Calculated properties

Within r2SCAN molecular dynamics, one impact of a neutral 50 eV Ar atom on bare amorphous Al$_{2}$O$_{3}$ (normal incidence, impact line 0.79 Å from an O atom 0.6 Å below the top and 0.88 Å from an Al atom 1.2 Å below the top, slab at 0 K) (remark: one trajectory, not a mean; a learned potential made the glass) is found to have a kinetic energy of the remaining atoms at the end of the simulation (232 fs) of 14.92 eV, a potential energy change at the end of the simulation (232 fs) of 15.98 eV and an energy lost to the surrounding solid (modeled as damping) by the end of the simulation at 232 fs of 17.42 eV.

A neutral C atom on P's site in clean InP(111)A-2×2 (1.80 nm² cell) was studied in r2SCAN+rVV10 (remark: a carrier lies partly on the slab's underside), where its Bader charge of the C atom (in the second atomic layer (a threefold site)) equals -1.12 e, its QTAIM charge of the C atom in the fourth atomic layer equals -1.37 e and its net Bader charge on the C atom in the sixth atomic layer equals -1.38 e.

Within r2SCAN+rVV10, Mg_6/α-cristobalite SiO$_{2}$(101), F coverage 4.9 per nm² (putative global minimum, unreacted with the surface) (remark: this method missed its lab check) is found to have a binding energy per atom relative to isolated adatoms (positive = bound) of 0.42 eV, a dissociation energy for loss of one atom as an isolated adatom of 0.54 eV, an energy per atom relative to the bulk metal of 1.27 eV, a per-atom atomisation energy of the adsorbed cluster into gas-phase atoms, leaving the clean slab of 0.54 eV, an energy to split into supported clusters of 4 and 2 atoms of 0.84 eV and an energy to split into supported clusters of 3 and 3 atoms of 1.43 eV.

Within binary-encounter-Bethe (BEB) theory on Hartree-Fock orbitals with an ωB97M-V threshold, gaseous Sc(OAc)3 (name: tris(acetato)scandium) (remark: not checked against measurements) is found to have a total ionisation cross section σ$_{ion}$ for 100 eV electrons of 23.0 Å², a total ionisation cross section σ$_{ion}$ for 200 eV electrons of 19.6 Å², a total ionisation cross section σ$_{ion}$ for 500 eV electrons of 12.2 Å² and a total ionisation cross section σ$_{ion}$ for 1000 eV electrons of 7.54 Å².

Within r2SCAN+rVV10, the band of the Hf-O stretch of O bonded to Hf and three Zr (mixed with the Zr-O stretch of O bonded to Hf and three Zr; Zr-O stretch of O bonded to Hf and Zr; one mode per cell) at the reacting site before the step O-H* + O-HfCl3* → (O)2HfCl2* + HCl (earlier: HfCl4 binds at O-H and loses Cl as HCl) on hydroxylated monoclinic ZrO2(-111), with 4.5 bridging OH per nm² (1.3 nm² cell) (remark: less sure, as it couples to atoms that were held) is found to have a relative contribution of the named vibration to the band of 41 %.

The reaction O-AlEt2* + H2O → O-AlEt(OH)* + C2H6 (co-reactant's ligand exchange; following O-H* + AlEt3 → O-AlEt2* + C2H6; the grafted Al is bonded to one O and one OH of the surface) on hydroxylated m-HfO$_{2}$($\bar{1}$11) surface with 2.3 nm⁻² terminal and 2.3 nm⁻² bridging OH (1.31 nm² surface cell) was studied in RPBE//r2SCAN+rVV10 (remark: r2SCAN+rVV10 missed its lab check on barriers; a higher saddle may lie on the way; the barrier may be largely the molecule's release from another site), where its activation energy E$_{a}$ measured from the adsorbed state equals 0.72 eV, its barrier height measured from the separated reactants equals -0.04 eV and its transition-state energy relative to the adsorbed products equals 2.16 eV.

An As atom (bonded to 3 H, and to In of the surface) of intact adsorbed AsH3 on InP(110) (clean surface) (adsorbed at a surface density of 0.68 × 10¹⁴ per cm²) was studied in HSE06 ΔSCF on r2SCAN+rVV10 geometries (remark: its lab check passed, but had no case like this; its calibration, in a metal, may not carry over), where its binding energy E$_{b}$ of the arsenic 3d5/2 level with respect to the vacuum level of the surface without adsorbates (calibrated to one measured line) equals 48.19 eV.

Within HSE06 on r2SCAN geometries, an O atom (bonded to 1 Ga and 3 Zn at 1.91 to 2.02 Å) in amorphous Ga-Zn oxide (Ga:Zn = 1:2) (defect-free, quenched sample 4) (remark: such values missed their lab check; a learned potential made the glass; the sign means little, as η is near 1) is found to have a ¹⁷O quadrupolar coupling constant C_Q of -1.56 MHz.

Zr on Ga's site in zinc-blende GaP (F-43m) (charge +1) was studied in DFT-r2SCAN, where its avg. Bader charge (4 P sites, 2.5 Å from defect center) equals -1.01 e, its avg. Bader charge (12 Ga sites, 3.9 Å from defect center) equals 0.80 e and its Bader atomic charge at a single P site (distance to defect centre: 4.5 Å) equals -0.80 e.

Within DD-r2SCAN, a pair made of an interstitial H atom and C replacing O in monoclinic Ga$_{2}$O$_{3}$ (at the O site with 3 Ga neighbors (average distance 1.91 Å), spin moment 1 μB in the 0 charge state and 0 μB in the -1 charge state) (remark: one charge is never the lowest (negative U)) is found to have a transition level ε(0/−) measured from the VBM of 3.26 eV and a transition level ε(0/−) measured down from the CBM of 2.28 eV.

Interstitial C (0.3 Å outside the electrode's outer plane; nearest its centre are C at 0.0 Å, Mo at 2.0 Å and Mo at 2.0 Å) in a stack of amorphous SiO2 between Mo(110) electrodes with 1.8 more O per nm² was studied in PBEsol on r2SCAN geometries (remark: atoms' shifts narrowly missed their lab check; one small model of the interface; the stack has a lower, rebuilt form), where its initial-state Mo 3d core-level shift (CLS) in binding energy due to the defect for a single atom at 2.0 Å from its centre (lower in value of 2 inequivalent sites there) equals -0.21 eV, its initial-state Mo 3d core-electron binding energy shift (ΔCEBE) induced by the defect on one atom lying 2.0 Å from its centre, the higher in value of 2 classes at that radius equals 0.19 eV, its initial-state Mo 3d core-level shift (CLS) in binding energy due to the defect for a single atom at 2.1 Å from its centre (lower in value of 2 inequivalent sites there) equals 0.05 eV, its initial-state Mo 3d core-electron binding energy shift (ΔCEBE) induced by the defect on one atom lying 2.1 Å from its centre, the higher in value of 2 classes at that radius equals 0.21 eV, its defect-induced Mo 3d core-level binding-energy shift without final-state effects, for an individual atom 2.5 Å from the defect centre equals 0.05 eV and its defect-induced O 1s core-level binding-energy shift without final-state effects, for an individual atom 3.6 Å from the defect centre equals -0.02 eV.

Within DFT-r2SCAN, N substituting for O, with H added, near the a-SiO$_{2}$/a-InGaZnO$_{4}$ interface (6.3 angstroms inside the InGaZnO$_{4}$ (amorphous) from interface 2) (remark: one site in one model; not checked against measurements) is found to have a hydrogen binding energy with respect to interstitial H 6.0 Å into amorphous InGaZnO$_{4}$ (positive = bound), Fermi level at the conduction-band minimum of amorphous InGaZnO$_{4}$ of 0.95 eV.

An O atom (neighbours Zn at 1.91 Å (which has 4 O), Zn at 1.93 Å (4 O), In at 2.02 Å (5 O)) in amorphous In-Zn oxide (In:Zn = 1:5) (defect-free, quenched sample 6) was studied in DFT-r2SCAN (remark: not checked against measurements; a learned potential made the glass), where its initial-state O 1s core-level shift (CLS) from the mean O binding energy in the defect-free film equals -0.61 eV.

HfS$_{2}$, P-3m1 phase, with 2.08% of Hf replaced by V (3.1 × 10^20 cm^-3) (neutral dopants periodically arranged in the layered bulk, cell fixed to the undoped r2SCAN+rVV10 one, spin-orbit interaction omitted) was studied in TASK on r2SCAN+rVV10 geometries (remark: not checked against measurements), where its computed centroid of the second-lowest majority-spin V-d-derived gap state relative to E$_{VBM}$ equals 0.63 eV, its computed bottom of the second-lowest majority-spin V d level in the gap (above the valence band edge) equals 0.61 eV, its computed top of the second-lowest majority-spin V d level in the gap (above the valence band edge) equals 0.66 eV, its occupation of the second-lowest majority-spin V d level in the band gap equals 0.0 % and its share on V of the second-lowest majority-spin V d level in the gap equals 80 %.

An O atom (bonded to C and Ru) of intact adsorbed Ru(acac)3 on bare Mo(110) (coverage 0.65 per nm²) was studied in PBEsol ΔSCF on r2SCAN+rVV10 geometries (remark: not checked against measurements; partly dissociated, with a bond stretched by over 18%; at best metastable, as a reacted form is lower; a charge-transfer final state, so the main line may lie higher), where its E$_{B}$(O 1s) + Φ(adsorbate-free surface) − E$_{B}$(O 1s of O bonded to 2 H in gas-phase H$_{2}$O) equals -3.61 eV.

Ta(cyclo[CCHCHCHCH])(CO)4 adsorbed on N-terminated ε-TaN(10-11) was studied in RPBE//rev-vdW-DF2 (remark: the same calculation in rev-vdW-DF2 missed its lab check; an adsorbate's ring lies on the surface, and has nearly left its metal; some starts fell apart, so it may be short-lived), where its E$_{form}$ using solid Ta and CH$_{4}$, H$_{2}$O and H$_{2}$ gases as references equals 12.63 eV.

Within RPBE//r2SCAN+rVV10, the reaction Al* + 3 F* + HCOOH(g) → Al vacancy + AlF2(HCOO)(g) + HF(g) at a top Al atom (originally bonded to 5 F) on α-AlF$_{3}$ (11$\bar{2}$0) (surface unit cell of 1.39 nm²) (remark: r2SCAN+rVV10 missed its lab check on which materials etch) is found to have a total reaction energy per atom removed of 2.06 eV.

Within HSE06 + one-dimensional multiphonon theory, a pair made of Mn replacing Ga and Ca replacing Ga in gallium nitride (GaN) (total spin moment of 4 μB in the -1 charge state and 5 μB in the -2 charge state) (remark: the pair isn't bound at some charges; other routes probably dominate; such values missed their lab check badly, and real capture can be far faster) is found to have an electron capture cross section by direct multiphonon emission at 300 K for the defect in charge state -1 of 6.4e-19 cm², an electron capture cross section by direct multiphonon emission at 150 K for the defect in charge state -1 of 2.8e-19 cm², an electron capture cross section by direct multiphonon emission at 450 K for the defect in charge state -1 of 8.4e-19 cm², a direct multiphonon rate coefficient for electron capture at T = 300 K into the defect with initial charge q = -1 of 1.7e-11 cm³/s and an apparent activation energy for thermally activated electron capture, from σ$_{n}$(T) near 300 K, capture at charge -1 of 0.02 eV.

the gas-phase dissociative ionization e⁻ + As(OH)(OiPr)2 → As(OH)(OiPr) + OiPr⁺ (rearranged) + 2 e⁻ was studied in B2GP-PLYP-D3(BJ)//ωB97X-D3(BJ) (remark: not checked against measurements), where its 0 K thermochemical limit for the reaction equals 9.09 eV.

Within DFT-r2SCAN, Mn at the coincidence-site interface formed by joining Mo(110) to Ti(0001) (1 solute per 1.05 nm², 15:14 surface unit cell match, twist angle 0.4°, Ti strain 1.4% and -0.6%) (remark: this method missed its lab check; an idealized interface, with no sites tried inside the Ti; the partner has distorted; the host has moments that may be an artifact) is found to have a solute-induced change in the work of separation per solute atom in the Rice-Wang model, solute on the Mo side after fracture (negative = embrittling) of 0.38 eV and a ΔW$_{sep}$ per unit area, solute staying with the Mo slab on separation of 0.06 J/m^2.

Within TASK, a Si vacancy with added H near the interface of Si3N4 on Si(001) (3.8 Å into the Si from interface 1) (remark: one site in one model; a broken-symmetry spin state; the same calculation in HSE06 missed its lab check) is found to have an E$_{t}$ − E$_{v}$ (0/-1), Si of 0.74 eV and an E$_{t}$ − E$_{v}$ (-1/-2), Si of 0.98 eV.

Within PBE0-D3(BJ) on r2SCAN+rVV10 geometries, the reaction Si-O + HCl → Si-Cl + H-O of one molecule with one Si-O bond in glassy Zn$_{2}$SiO$_{4}$ (at one 1.63 Å bond of the attacked SiO4 unit, selected for low transition-state energy, the leaving O bound to 1 Si and 2 Zn at 98° and 110° from the bond) (remark: a learned potential made the glass; the molecule splits at another bond first) is found to have a computed HOMO–LUMO gap of the product cell at Γ of 4.83 eV.

Within DD-PBE0 on HSE06 geometries, a pair made of Si replacing Hf and Sc replacing Hf in hafnium zirconium oxide (HfZrO$_{4}$) (No. 7) (polar orthorhombic phase, Hf and Zr in alternate (001) planes, charge 0, spin 1/2, about C1 symmetry, nucleus: Si with 6 O at 1.76 to 1.88 Å, part of the defect, 1.76 Å from the atom with the most spin) (remark: a lower, rearranged state exists) is found to have a Voronoi spin population of the atom of -0.013 electrons.

TiBr4 adsorbed on Al-terminated γ-TiAl(110) precovered with 3.7 CH3CH(CH2)CH3 per nm² (1.37 nm² surface supercell) was studied in r2SCAN+rVV10//rev-vdW-DF2 (remark: may include a further rebuilding of the surface; the slab's lower magnetic state isn't used; a rough estimate, and no saddle), where its adlayer penetration energy, referenced to the gas-phase molecule equals 1.07 eV.

the cleavage of the Si–Si bond in the Si cluster model Si(OH)$_{3}$-SiH$_{2}$SiH$_{3}$ by aqueous OH⁻ (with 3 extra explicit water molecules and 1 M etchant, via an associative route) was studied in PBE0-D3(BJ)/SMD//B3LYP-D4 (remark: this method missed its lab check), where its Gibbs free energy barrier at 25 °C (largest rise from the reactants or any preceding minimum) equals 55.4 kJ mol⁻¹ and its log10 of the per-bond transition state theory rate in s⁻¹ at 25 °C in 1 M etchant equals 3.1.

Within PBEsol on r2SCAN geometries, vacancy-assisted Ca migration in RhAl intermetallic (No. 221) (replacing aluminum, with an aluminum-site vacancy as its partner) (remark: the same calculation in r2SCAN missed its lab check; an upper bound) is found to have an activation energy of diffusion at a fixed vacancy concentration of 2.05 eV.

Co interstitial in a-Ta$_{2}$O$_{5}$ (q = 0, mean over supercells) was studied in DFT-r2SCAN (remark: a learned potential made the glass; charge or spin leaves the guest in some cells; an electronic state is unsure), where its Bader charge of Co at the transition state of migration equals 0.82 e, its net spin moment at the migration saddle point equals 1 μ_B, its nearest-neighbor distance of Co at the transition state of migration equals 1.96 Å and its elastic strain energy of the glass network at the migration transition state equals 1.04 eV.

a parallel bilayer of CdI2-type ZnBr2 sliding from AbC AbC to AbC BcA stacking (site order: bottom to top, uppercase = anion) was studied in DFT (LDA) (remark: not checked against measurements), where its lattice constant (fixed at the monolayer value) equals 3.654 Å, its sliding activation energy out of AbC AbC stacking equals 11.47 meV per unit cell, its sliding barrier normalized by interface area, out of AbC AbC stacking equals 0.992 meV/Å², its sliding barrier starting from the AbC BcA stacking configuration equals 8.50 meV per unit cell and its peak interlayer shear stress (AbC AbC start) equals 225 MPa.

A vacancy of La in rhombohedral LaAlO3 (R-3c) (net spin 2 μB at charge -1 and 1 μB at charge -2) was studied in DFT-HSE06 (remark: from an extrapolated curve; such values missed their lab check), where its lattice relaxation energy in charge state -1, starting from the relaxed structure of charge state -2 equals 1.03 eV and its S (q = -1, from the q = -2 geometry) equals 39.

Within harmonic transition-state theory on RPBE//rev-vdW-DF2, the dissociation of SiH$_{4}$* into SiH$_{3}$* and H* on the Si-terminated C54 TiSi$_{2}$(111) surface precovered with 10.3 Cl atoms/nm² (1.36 nm² surface supercell) (remark: the surface itself rearranges; the layer rearranges into a lower form than its reference; the layer has a lower arrangement that the search missed; counts from the reactant's rearranged layer; the top may be too high, as its layer is in a higher form than the reactant's; may include a further rebuilding of the surface; the reactant is unbound in this method, so this means little) is found to have a log10 k$_{fwd}$ (s⁻¹) at 200 °C of -9.4, a log10 k$_{fwd}$ (s⁻¹) at 300 °C of -6.0 and a log10 k$_{fwd}$ (s⁻¹) at 400 °C of -3.5.

Within B3LYP-D4/C-PCM, cleavage of the SiH$_{2}$-Si back bond (the Si-Si bond) by aqueous F⁻ and NH$_{4}$⁺ on an edge of a ten-atom Si cluster capped with H, representing a Si(100) face (microsolvated by 3 additional H2O, c(preassociated etchant) = 1 mol/L, associative path) (remark: this method missed its lab check) is found to have a Gibbs free energy at 25 °C of the upper point relative to the lower point (points taken from the ωB97M-V barrier) of 123.3 kJ mol⁻¹.

$\mathrm{S_{i}}$ diffusion in Co (No. 194) (ferromagnetic, highest-energy saddle for migration confined to the (001) plane, 6-fold Co coordination of S, Co host atoms relaxed) was studied in RPBE, where its shortest S-Co interatomic distance equals 1.95 Å, its S–vacancy distance (vacancy on the nearest ideal Co site) equals 1.03 Å and its S jump distance equals 1.69 Å.